Computed values

[PBE+D3(BJ)] Al3 As2 In1 N2 in P3m1: electronic DOS in a window of about ±0.4 eV centered on the Fermi energy = 0.102 states/eV per atom
[PBE] Bi1 Na1 O6 Ti1 Zr1 in Cm (remark: doubtful): m_e* = 2.36 m0